Task: estimate the HSE06 hybrid DFT result for rhombohedral thorium niobium nitride ThNbN3 [R3c].
Answer: calculated E_g 2.7 eV

Q: What does r²SCAN+rVV10 give for rhombohedral barium strontium titanium oxide Ba15SrTi16O48 [R3m]?
A: The calculated E_g is 2.3 eV.

Q: What does r²SCAN+rVV10 give for Ca2RuRh3 [R-3m]?
A: The calculated E_g is 0.0 eV.

Task: estimate the rev-vdW-DF2 result for monoclinic Cl4GaI [C2/m].
Answer: calculated E_g 1.3 eV

Task: estimate the HSE06 hybrid DFT result for trigonal HfSSe [P3m1].
Answer: calculated E_g 1.5 eV

Task: estimate the HSE06 hybrid DFT result for orthorhombic BiI2O2Sb [Pmma].
Answer: calculated E_g 2.0 eV

Q: What does r2SCAN meta-GGA give for rhombohedral manganese molybdenum nitride MnMoN2 [R3m]?
A: The calculated E_g is 0.8 eV.

Q: What does r²SCAN+rVV10 give for tetragonal BeClI [P42/nmc]?
A: The calculated E_g is 3.7 eV.

Q: What does r2SCAN meta-GGA give for monoclinic metavanadic acid [Cc]?
A: The calculated E_g is 2.6 eV.

Task: estimate the HSE06 hybrid DFT result for scheelite-type yttrium arsenate.
Answer: calculated E_g 6.1 eV

Q: What does HSE06 hybrid DFT give for rhombohedral Cl2ILi [R-3m]?
A: The calculated E_g is 1.8 eV.

Q: What does HSE06 hybrid DFT give for ZnGa2Se4 [P-42m]?
A: The calculated E_g is 2.2 eV.
In experiments on ZnGa2Se4 (phase not stated), the band gap is 2.2 eV (298 K, approximate value).